At the DFT (LDA) level, TiOsCoGa (F-43m) (remark: without LO-TO splitting) shows a top optical phonon of 265 cm-1.
At the DFT (PBEsol) level, KLiO (P4/nmm) (remark: without LO-TO splitting) shows a top optical phonon of 550 cm-1.
At the DFT (r2SCAN) level, LaLuCu2O2Se2 (P4mm) ((100)-plane biaxial strain: +2%) (remark: without LO-TO splitting) shows a top optical phonon of 490 cm-1.
At the DFT (PBEsol) level, aluminum gallium titanium oxide (AlGa3TiO8) (Cm) (at a pressure of 15 GPa) (remark: without LO-TO splitting) shows a top optical phonon of 859 cm-1.